formula & space group & case & method & average surface formation energy [J/m2] & mean direction-averaged surface stress (tensile positive) [N/m] \\
\hline
SrPdGe2Si & I4mm & (001) surface, ending in Sr over Si and, on the other side, ending in Pd over 2 Ge & DFT-r2SCAN & 1.11 & 0.2 \\